Computed values

r2SCAN predicts that monoclinic Co-Cu-Al compound CoCuAl in P2$_1$/m, no. 11 has a density of states within about 0.4 eV of the Fermi energy of 0.477 states/eV per atom, a DOS spin polarization near E$_F$ of -48.66 % and a maximum site-projected spin moment of 1.770 Bohr magnetons.
LDA gives Si$_{\mathrm{Sb}}$ (4-fold site) in tetragonal La$_2$Ni$_4$GeSb$_3$ in P$\bar{4}$m2, no. 115 (1 of 12 replaced) a density of states within about 0.4 eV of the Fermi energy of 0.537 states/eV per atom.
PBEsol gives a neutral Ti vacancy (15-fold site) in Ti10VSb5 in C2 (32-atom cell) a density of states within about 0.4 eV of the Fermi energy of 1.060 states/eV per atom.
r2SCAN predicts that monoclinic Hf$_5$Ti$_3$C$_8$ (hafnium titanium carbide) in Cm, no. 8 has a density of states within about 0.4 eV of the Fermi energy of 0.138 states/eV per atom.
vdW-DF2 predicts that V$_{\mathrm{W}}^{0}$ in tetragonal Ti-W-Ru compound Ti$_2$WRu in P4/mmm, no. 123 (32-atom supercell) has a density of states within about 0.4 eV of the Fermi energy of 0.935 states/eV per atom.
r2SCAN+rVV10 gives Ge$_{\mathrm{Pb}}^{0}$ in orthorhombic Sr$_2$PbGe$_2$ (strontium lead germanide) in Cmmm, no. 65 (30-atom supercell) a density of states within about 0.4 eV of the Fermi energy of 0.348 states/eV per atom.
PBEsol gives BaFeN3 in P-1 a density of states within about 0.4 eV of the Fermi energy of 0.344 states/eV per atom, a DOS spin polarization near E$_F$ of -24.90 % and a maximum site-projected spin moment of 0.192 Bohr magnetons.
HSE06 gives Sn substituting for Sb (site 1 of 2) in Ca8BiSb5 in I-4 (1 in 10) a density of states within about 0.4 eV of the Fermi energy of 0.408 states/eV per atom.
LDA gives tetragonal Ti$_2$IrGe$_2$ (titanium iridium germanide) in P4/mnc, no. 128 a density of states within about 0.4 eV of the Fermi energy of 0.691 states/eV per atom.
vdW-DF-C09 predicts that H$_{\mathrm{i}}^{0}$ in rhombohedral Pd$_4$GeSe$_8$ in R$\bar{3}$m, no. 166 (26-atom supercell) has a density of states within about 0.4 eV of the Fermi energy of 0.431 states/eV per atom.
TM predicts that V$_{\mathrm{Ga}}^{0}$ (next to 3 N) in trigonal Ga$_3$N$_2$P in P3m1, no. 156 (24-atom supercell) has a density of states within about 0.4 eV of the Fermi energy of 0.295 states/eV per atom.
LDA predicts that ZrNbCN in P3m1 has a density of states within about 0.4 eV of the Fermi energy of 0.294 states/eV per atom.
r2SCAN predicts that tetragonal CaFeCoC$_2$ (calcium iron cobalt carbide) in I$\bar{4}$m2, no. 119 has a density of states within about 0.4 eV of the Fermi energy of 0.402 states/eV per atom.
LDA gives Rh$_{\mathrm{Ir}}^{0}$ in tetragonal Ti-Ir-Rh compound Ti$_4$IrRh in P4/mmm, no. 123 (24-atom supercell) a density of states within about 0.4 eV of the Fermi energy of 0.644 states/eV per atom.
rev-vdW-DF2 gives F$_{\mathrm{N}}$ in NbO-type MoN (1 of 12 replaced) a density of states within about 0.4 eV of the Fermi energy of 0.412 states/eV per atom.
revTPSS predicts that Sn$_{\mathrm{V}}$ in trigonal CV$_2$ in P$\bar{3}$m1, no. 164 (doped with 16.7% tin) (remark: doubtful: the average over energy may be far from the value at the Fermi level itself, and can even change the other way) has a density of states within about 0.4 eV of the Fermi energy of 0.553 states/eV per atom.
HSE06 predicts that a neutral Ru vacancy (next to 8 Hf) in Hf3ZrRu4 in Pmmm (32-atom cell) has a density of states within about 0.4 eV of the Fermi energy of 0.211 states/eV per atom.
PBEsol gives tetragonal YZrSb (yttrium zirconium antimonide) in I4/mmm, no. 139 a density of states within about 0.4 eV of the Fermi energy of 0.900 states/eV per atom.
r2SCAN+rVV10 predicts that Ta$_{\mathrm{W}}$ in rhombohedral RbWCl$_6$ (rubidium tungsten chloride) in R$\bar{3}$m, no. 166 (1 of 4 replaced) (remark: doubtful: the cells may be in different spin or electronic states, so their differences needn't come from the stated change) has a density of states within about 0.4 eV of the Fermi energy of 0.703 states/eV per atom.
HSE06 gives Si$_{\mathrm{O}}$ (next to 1 Al and 2 W) in orthorhombic WAlO$_4$ (tungsten aluminum oxide) in Cmmm, no. 65 (doped with 6.25% silicon) (remark: doubtful: the average over energy may be far from the value at the Fermi level itself, and can even change the other way) a density of states within about 0.4 eV of the Fermi energy of 0.003 states/eV per atom.
r2SCAN gives tetragonal La$_4$Pt$_2$Pd$_6$Al$_7$Ni in P$\bar{4}$2m, no. 111 (well-separated dopants) a density of states within about 0.4 eV of the Fermi energy of 0.664 states/eV per atom.
r2SCAN gives Mn$_{\mathrm{Rh}}$ in orthorhombic W-Mo-Ir-Rh compound WMoIrRh in Pmmm, no. 47 (1 of 8 replaced) a density of states within about 0.4 eV of the Fermi energy of 0.555 states/eV per atom, a DOS spin polarization near E$_F$ of -7.53 %, a net μ$_{spin}$ per cell of 2.583 Bohr magnetons and a maximum site-projected spin moment of 3.029 Bohr magnetons.
BEEF-vdW predicts that orthorhombic NiPtAl$_2$O$_8$ (nickel platinum aluminum oxide) in Pmmm, no. 47 has a density of states within about 0.4 eV of the Fermi energy of 0.587 states/eV per atom.
r2SCAN+SOC gives Co$_{\mathrm{Ni}}$ in rhombohedral Mg-Ni-In compound MgNi$_2$In$_4$ in R$\bar{3}$m, no. 166 (1 of 8 replaced) a density of states within about 0.4 eV of the Fermi energy of 0.503 states/eV per atom.